First-principles data

- layered hexagonal (held flat) AlN with Ca on 16.7% of the cation sites and Si on 16.7% of the cation sites, clamped to the wurtzite phase's (0001) plane at -2% biaxial strain, one quasi-random Al32Ca8Si8N48 cell: HSE06 on r2SCAN+rVV10 geometries (remark: not checked against measurements) film energy relative to the wurtzite-type film 572.0 meV per formula unit
- layered hexagonal phase of GaN containing zinc at 16.7% and silicon at 16.7% of the cation sites, constrained to stay flat, epitaxially strained to the (0001) plane of the wurtzite phase at 0% biaxial strain, single Ga₃₂Zn₈Si₈N₄₈ SQS: r2SCAN+rVV10 (remark: not checked against measurements) film energy relative to the wurtzite-type film 561.4 meV per formula unit
- layered hexagonal phase of AlN containing magnesium at 16.7% and zirconium at 16.7% of the cation sites, constrained to stay flat, epitaxially strained to the (0001) plane of the wurtzite phase at +2% biaxial strain, single Al₃₂Mg₈Zr₈N₄₈ SQS: r2SCAN+rVV10 (remark: not checked against measurements) film energy relative to the wurtzite-type film 139.2 meV per formula unit
- In-substituted GaN in the layered hexagonal phase, kept flat, with In at 16.7% cation-site occupancy, epitaxially strained to the (0001) plane of the wurtzite phase at -1% biaxial strain, single Ga₄₀In₈N₄₈ SQS: PBEsol (remark: not checked against measurements) film energy relative to the wurtzite-type film 572.2 meV per formula unit
- layered hexagonal (held flat) GaN with Mg on 8.33% of the cation sites and Hf on 8.33% of the cation sites, clamped to the wurtzite phase's (0001) plane at -2% biaxial strain, one quasi-random Ga40Mg4Hf4N48 cell: r2SCAN (remark: not checked against measurements) film energy relative to the wurtzite-type film 538.4 meV per formula unit